Compound; Case; Method; Maximum Cl-La-O angle [degrees]
gaseous LaCl3(thf)⁻; doublet, anion of: trichloro(tetrahydrofuran)lanthanum; ωB97X-D3(BJ); 173